Task: estimate the HSE06+D3 result for triclinic C4H8N2O2Se (P-1) (-3% [010] uniaxial strain).
Answer: atomic volume 9.8 Å^3/atom

Task: estimate the HSE06 result for monoclinic Zn3Hg2MgCaS7 (Cm) (at 0.5 gigapascals).
Answer: atomic volume 23.2 Å^3/atom

Task: estimate the HSE06@PBE result for orthorhombic ordered Ge0.5Si0.5O2 (C222_1) ((010) in-plane biaxial strain of +0.5%).
Answer: theoretical energy band gap 6.32 eV

Q: What does PBEsol give for SrRhO6Cl (P312)?
A: The hole eff. mass (directional harmonic avg.) is 1.660 m0.

Task: estimate the rev-vdW-DF2 result for HfH2Te2 (C2/m).
Answer: density of electronic states g(E) within roughly 0.2 eV on either side of the Fermi level 0.178 states/eV per atom

Task: estimate the PBEsol result for trigonal ordered Sn0.5Ge0.125Si0.375 (P3m1).
Answer: ΔHf 0.20 eV atom⁻¹

Task: estimate the PBEsol+D3 result for cubic KPbF3 (potassium lead fluoride) (Pm-3m).
Answer: bulk modulus K 51 GPa

Q: What does r2SCAN give for Y3MnO (P4/mbm)?
A: The atomic volume is 21.6 Å^3/atom.

Q: What does HSE06 give for Ru2VO6 (Cmmm) (remark: doubtful: it includes the strain energy of another functional's geometry)?
A: The ΔHf is -1.43 eV atom⁻¹.

Q: What does PBEsol+U+SOC give for anti-ThCr2Si2-type BiGd2O2 (+4.5% shear, axes [100] and [001])?
A: The net magnetization is 2.79 μB/atom.

Q: What does PBEsol give for orthorhombic Pd-Zn compound PdZn (Pmmn)?
A: The lattice constant a is 2.791 Å, the b-axis lattice constant is 3.815 Å, the cell parameter along the c axis is 5.274 Å, the volumetric mass density is 10.16 g/cc and the mean distance to the closest neighbouring atom is 2.594 Å.

Task: estimate the r2SCAN result for Ti2RuRh5 (I4/mmm).
Answer: volumetric mass density 10.55 g/cc, mean distance to the closest neighbouring atom 2.704 Å, lattice constant a 5.409 Å, cell parameter along the c axis 7.658 Å and ⟨d⟩ from the Ru site to its 12 NNs 2.705 Å

Q: What does PET-OMat-S+D3(BJ) (machine-learned potential) give for HgZn3Se2Te2 (Pmm2)?
A: The frequency of the lowest Γ-point optical mode (negative values denote imaginary frequencies) is 21.14 cm-1.

Q: What does GFN1-xTB (tight binding) give for Al5InP2As4 (P3m1) (+1% uniaxial strain along [1-100])?
A: The energy difference ΔE with respect to the unstrained lattice is 0.493 meV per atom and the uniaxial stress (tension positive) is 0.724 GPa.

Task: estimate the vdW-DF2 result for rhombohedral C3Ge12Si (R3m).
Answer: theoretical energy band gap 0.00 eV

Task: estimate the PET-OMat-S (machine-learned potential) result for Co2B (I4/mcm) (-0.5% uniaxial strain along [110]).
Answer: energy difference ΔE with respect to the unstrained lattice 0.243 meV per atom and uniaxial stress (tension positive) -1.702 GPa